Simulation summary

Calculations on TiCrO3 (R-3, No. 148) with r2SCAN yield a modulus of rigidity (G) of 108 GPa and a Young's modulus (Y) of 279 GPa.
With r2SCAN+rVV10, we obtain for SbSe2 (P-3m1, No. 164) a modulus of rigidity (G) of 13 GPa and a Young's modulus (Y) of 34 GPa.
With r2SCAN, we obtain for NiSmC2 (Amm2, No. 38) a modulus of rigidity (G) of 99 GPa and a Young's modulus (Y) of 246 GPa.
Calculations on Os4NbLu3 (Im-3m, No. 229) with r2SCAN+rVV10 yield a modulus of rigidity (G) of 98 GPa and a Young's modulus (Y) of 252 GPa.
Calculations on Cu3Ag3Sn4Si6P12 (R3m) with r2SCAN yield a modulus of rigidity (G) of 43 GPa and a Young's modulus (Y) of 108 GPa.
With r2SCAN, we obtain for Al2AuTa3C (Fd-3m, No. 227) a modulus of rigidity (G) of 124 GPa and a Young's modulus (Y) of 310 GPa.
With r2SCAN, we obtain for Be7C2N2 (P-4m2, No. 115) a modulus of rigidity (G) of 150 GPa and a Young's modulus (Y) of 361 GPa.
Calculations on W7O18(PO4)2 (P321) with r2SCAN+U yield a modulus of rigidity (G) of 32 GPa and a Young's modulus (Y) of 77 GPa.
Calculations on Ba2SbO4 (I4/mmm, No. 139) with PBEsol yield a modulus of rigidity (G) of 49 GPa and a Young's modulus (Y) of 128 GPa.
Calculations on Ga3GeSbAs2 (Pmn21, No. 31) with r2SCAN+rVV10 yield a modulus of rigidity (G) of 44 GPa and a Young's modulus (Y) of 108 GPa.
Calculations on VP2O6 (C2/c, No. 15) with r2SCAN+U yield a modulus of rigidity (G) of 55 GPa and a Young's modulus (Y) of 137 GPa.
With LDA, we obtain for AcSn3 (Pm-3m) a modulus of rigidity (G) of 28 GPa and a Young's modulus (Y) of 73 GPa.
Calculations on BeMg2B2C (P-6m2, No. 187) with r2SCAN yield a modulus of rigidity (G) of 121 GPa and a Young's modulus (Y) of 283 GPa.
Calculations on Sn3Ca2O8 (C2/m, No. 12) with r2SCAN yield a modulus of rigidity (G) of 63 GPa and a Young's modulus (Y) of 162 GPa.
With PBEsol, we obtain for La3Ni (Pnma) a modulus of rigidity (G) of 15 GPa and a Young's modulus (Y) of 41 GPa.
With r2SCAN, we obtain for In6SnO14H7 (P1, No. 1) a modulus of rigidity (G) of 66 GPa and a Young's modulus (Y) of 170 GPa.
With r2SCAN+rVV10, we obtain for baddeleyite titanium dioxide a modulus of rigidity (G) of 103 GPa and a Young's modulus (Y) of 265 GPa. Measurements on TiO2 (phase not stated) find a shear modulus of 112 GPa (298 K, isotropic average from single-crystal elastic constants). Measurements on TiO2 (tetragonal) find a Young's modulus of 283 GPa.
Calculations on ReRhSi3 (Pbcn) with PBEsol yield a modulus of rigidity (G) of 123 GPa and a Young's modulus (Y) of 312 GPa.
Calculations on Li4Cu2TaVS8 (P-4m2) with r2SCAN yield a modulus of rigidity (G) of 10 GPa and a Young's modulus (Y) of 25 GPa.
With r2SCAN+rVV10, we obtain for W2OsTe4 (C2/m, No. 12) a modulus of rigidity (G) of 50 GPa and a Young's modulus (Y) of 128 GPa.
Calculations on K3As7 (Cmc21, No. 36) with r2SCAN yield a modulus of rigidity (G) of 4 GPa and a Young's modulus (Y) of 11 GPa.
With r2SCAN, we obtain for YTb4N3 (P63/mmc, No. 194) a modulus of rigidity (G) of 57 GPa and a Young's modulus (Y) of 142 GPa.
With r2SCAN, we obtain for Sc2CdZn (Fm-3m) a modulus of rigidity (G) of 41 GPa and a Young's modulus (Y) of 105 GPa.
With r2SCAN, we obtain for Al4Be2Mn (Cmcm, No. 63) a modulus of rigidity (G) of 65 GPa and a Young's modulus (Y) of 161 GPa.